First-principles data

Crystal & Symmetry & Method & Remark & Formation enthalpy [eV atom⁻¹] \\
\hline
MgAg2SiTe4 & I-42m, tetragonal & BLYP & doubtful: it includes the strain energy of another functional's geometry & -0.28 \\